First-principles data

## gas-phase electron-impact dissociative ionization Ru(O)H2 + e⁻ → RuH2⁺ (rearranged) + O + 2e⁻
PBE0-D3(BJ)//ωB97X-D3(BJ) results
remark: not checked against measurements
0 K thermochemical limit for the reaction: 12.39 eV

## gas-phase dissociative ionization e⁻ + Rh(iPr-amd)(CO)2 → Rh(CO)2 + iPr-amd⁺ (rearranged) + 2 e⁻, iPr-amd: N,N'-diisopropylacetamidinato
B2GP-PLYP-D3(BJ)//ωB97X-D3(BJ) results
remark: not checked against measurements
0 K thermochemical limit for the reaction: 9.71 eV

## gas-phase electron–HfF2(NH2) collision process yielding the HfF(NH2)⁺ fragment ion, a neutral F atom and 2 free electrons
ωB97M-V//ωB97X-D3(BJ) results
remark: not checked against measurements
0 K thermochemical limit for the reaction: 13.64 eV

## the gas-phase dissociative ionization e⁻ + MoCl(OEt) → Mo(OEt)⁺ + Cl + 2 e⁻
r2SCAN-D4//ωB97X-D3(BJ) results
remark: not checked against measurements
0 K thermochemical limit for the reaction: 11.37 eV

## dissociative electron capture by gaseous SiF(OH)2 to give Si(OH)2 + F⁻
CCSD(T)//ωB97X-D3(BJ) results
remark: not checked against measurements
0 K thermochemical limit for the reaction: 1.20 eV

## the gas-phase dissociative electron attachment e⁻ + Si(NMe2)2(OMe) → Si(NMe2)2 + OCH3⁻
B2GP-PLYP-D3(BJ)//ωB97X-D3(BJ) results
remark: not checked against measurements
0 K thermochemical limit for the reaction: 1.44 eV

## gas-phase dissociative ionization e⁻ + Sc(vinyl)Cl2 → ScCl2⁺ + C2H3 + 2 e⁻
PBE0-D3(BJ)//ωB97X-D3(BJ) results
remark: not checked against measurements
0 K thermochemical limit for the reaction: 10.54 eV

## the gas-phase dissociative ionization e⁻ + IrCp(CO)(py) → IrCp(CO)⁺ + pyridine + 2 e⁻, py: pyridine
r2SCAN-D4//ωB97X-D3(BJ) results
remark: not checked against measurements
0 K thermochemical limit for the reaction: 8.93 eV